{"compound": "silanol-terminated SiO2 (α-cristobalite, (101) face) with 4.9 single ≡Si–OH sites per nm²", "system": "N atom (in C6H20HfN3O3Sn; bonded to 2 C, Sn and Hf) of the adsorbed product of the step Sn-O-H* + Hf(NMe2)4 → Sn-O-Hf(NMe2)3* + HNMe2 (earlier: SnCl4 binds at O-H and loses Cl as HCl, then H2O replaces the grafted group's Cl with OH, releasing HCl (three times)), coverage 0.61 per nm²", "method": "r2SCAN ΔSCF on r2SCAN+rVV10 geometries", "remark": "not checked against measurements; the product may have lower forms", "ΔE_B(N 1s) vs. N bonded to 2 C and 1 Hf in Hf(NMe2)4(g) [eV]": 1.59, "initial-state component of the N 1s XPS chemical shift with respect to N bonded to 2 C and Hf in gaseous tetrakis(dimethylamido)hafnium [eV]": 2.28, "core-hole screening contribution to the N 1s core-level shift with respect to N bound to 2 C and Hf in gas-phase TDMAH [eV]": -0.69}